Calculated properties

* Eu2Fe4AsP3 (space group Amm2), at the lattice parameters of Eu2Pd4AsP3: HSE06 hybrid DFT (remark: doubtful: the cells may be in different spin or electronic states, so their differences needn't come from the stated change) density of states within about 0.2 eV of the Fermi level 0.128 states/eV per atom, spin polarisation near the Fermi level -4.60 %
* MoPd4 (space group R-3m), biaxial ε∥ = -0.75%, (0001) plane: rSCAN density of states within about 0.2 eV of the Fermi level 1.254 states/eV per atom
* Sr2Ru4Ge2AsP (space group Amm2), -1% biaxial strain in the (100) plane: AM05 density of states within about 0.2 eV of the Fermi level 0.446 states/eV per atom, energy relative to the unstrained cell 2.525 meV/atom, mean in-plane stress, positive in tension -2.195 GPa
* AuCuIn4 (space group P4/mmm), biaxial ε∥ = -0.5%, (110) plane: DFT (PBEsol) density of states within about 0.2 eV of the Fermi level 0.335 states/eV per atom, energy relative to the unstrained cell 0.302 meV/atom, mean in-plane stress, positive in tension -0.384 GPa